Simulation summary

When an extra Ir atom in silicon-rich hydrogenated amorphous silicon nitride (SiN:H) with 13% H (Fermi level at mid-gap) is calculated with PBEsol on r2SCAN geometries (remark: not checked against measurements; the glass is a bond-switching model; no lower charge was tried), the most stable charge state is -1 e. We ran RPBE//r2SCAN+rVV10 on the etch step SF6(g) → 2 F (each on 2 Sr) + SF4 (on 1 Sr), where the SF4 is held only through its F, with no bond from its S to the surface (SF6 breaking its S-F bond) on SrO termination of the clean tetragonal SrTiO3(001) surface (1.21 nm² cell) (remark: not checked against measurements) and found that its adsorption energy before reaction (negative if bound) is 0.13 eV and its reaction energy (from the separated reactants to the product) is -1.10 eV. When the gas-phase reaction SiH2I2 + CH3SH → SiHI2SCH3 + H2 is calculated with transition-state theory with Eckart tunneling on PW6B95-D3(BJ)//ωB97X-D3(BJ) (remark: the same calculation in ωB97M-V missed its lab check on rates), the log10 of the rate constant in cm³ molecule⁻¹ s⁻¹ (100 °C, high-pressure limit) is -36.2, the log10 of the rate constant in cm³ molecule⁻¹ s⁻¹ (200 °C, high-pressure limit) is -31.8, the log10 of the rate constant in cm³ molecule⁻¹ s⁻¹ (300 °C, high-pressure limit) is -28.8 and the log10 of the rate constant in cm³ molecule⁻¹ s⁻¹ (400 °C, high-pressure limit) is -26.6. We ran r²SCAN on Li in solid solution in NbC (niobium carbide) (space group #225) (rich limits set by the pure elements or spontaneous vacancies, ignoring other compounds) (remark: not checked against measurements; this route is in doubt) and found that its equilibrium activation energy of diffusion as an interstitial, from its most stable site (Nb-rich) is 4.79 eV and its equilibrium activation energy of diffusion as an interstitial, from its most stable site (C-rich) is 4.86 eV.